Computed values

formula; system; method; remark; isotropic hyperfine constant a(²⁹Si) [MHz]; anisotropic HF interaction constant b for ²⁹Si (defined by A∥ = a + 2b) [MHz]
α-quartz SiO₂; complex formed by F on the O site and a Si vacancy (FO–VSi), charge 0, spin 1/2, about C1 symmetry, nucleus: Si with 4 O at 1.61 to 1.65 Å, 1.65 Å from the atom with the most spin; DD-PBE0 on HSE06 geometries; the isotropic part lacks core polarization; 45.7; -1.12